Computed values

GGA-PBEsol gives Ba2CaHfZr2O9 (Amm2) (remark: doubtful: the cell and its end members may not have kept one structure) an energy of mixing from Ba2CaHf3O9 and Ba2CaZr3O9 in the Amm2 structure of -0.566 meV/atom.